DFT results

With DFT-HSE06, we obtain for orthorhombic Al$_5$As$_5$GaSb (Pmm2) a volume of 23.8 Å³ per atom.

With r2SCAN-L, we obtain for normal spinel magnesium aluminum oxide (+1.5% [111] uniaxial strain) a calculated band gap of 5.68 eV.

Calculations on In3AlN3Sb (Pm) with PET-MAD-S 1.6 (machine-learned potential) (remark: without LO-TO splitting) yield a top optical phonon of 677 cm⁻¹.

With revTPSS, we obtain for rhombohedral AlInN$_5$Sc$_3$ (R3m) a calculated band gap of 0.89 eV.

Calculations on CoCr2SnO6 (R3) with DFT-r2SCAN yield a volume of 10.5 Å³ per atom.

Calculations on a two-dimensional structure of GeSnTe$_4$ with DFT-r2SCAN (remark: doubtful) yield a density of states within about 0.2 eV of the Fermi level of 0.524 states/eV per atom.

Calculations on monoclinic GaIn$_4$P$_2$Sb$_3$ (C2) with N12 yield a calculated band gap of 0.00 eV.

Calculations on trigonal CaCu$_2$Ge$_2$Sc (P-3m1) with MACE-MPA-0 (machine-learned potential) yield a bulk modulus of 67 GPa.

With DFT-PBEsol, we obtain for Sr2Co3Sb4 (P-4m2) a calculated band gap of 0.00 eV.

Calculations on tetragonal Fe$_2$Ni$_2$PdPt (P4/mmm) with rev-vdW-DF2 yield a net moment of 1.23 μB per atom.

With DFT-HSE06, we obtain for orthorhombic CdLi$_2$Se$_2$SiTe$_2$ (Fmm2) a calculated smallest direct gap of 1.829 eV and a hole mass (harmonic mean over directions) of 0.673 m_e.

Calculations on tetragonal carbon dioxide (P4$_2$/mnm) (pressurized to 1.5 GPa) with TASK (remark: doubtful) yield a hole mass (harmonic mean over directions) of 2.685 m_e.